CuPt-ordered InGaSb2 in R3m, (11-20) surface, 11.4 Å film by PBE => electron affinity (EA) 4.06 eV
CsCl-type LaHg in Pm-3m, No. 221, La-site Hf (Hf_{La}), on 1 of 16 sublattice sites by rSCAN (remark: doubtful: it includes the strain energy of another functional's geometry) => energy of substitution 1.88 eV
Al2SeS in P-6m2, No. 187, neutral S self-interstitial (S_{i}), 72-atom supercell, elemental reference states by MACE-MPA-0+D3(BJ) (machine-learned potential) => E_form -1.24 eV
Hf2Zr2C3N in R-3m, No. 166 by PBEsol => length of lattice vector a 3.265 Å, lattice constant c 31.95 Å
CdSnSiGeO7 in P1 by MACE-MPA-0 (machine-learned potential) => formation energy -2.03 eV per atom
strontium boride SrB6 in Pm-3m, No. 221 by r²SCAN => volume per atom 10.5 Å³ per atom
PdNiSi2 in Pmn21 by SevenNet-l3i5 (machine-learned potential) => lowest optical-branch frequency at the BZ center (negative for an imaginary mode) 77.75 1/cm
IrPtGeSi in Pm, No. 6, (001) biaxial strain ε_∥ = -1.5%, ordered-cell indexing by vdW-DF-C09 => N(E) within ~0.4 eV of E_F 0.186 states/eV per atom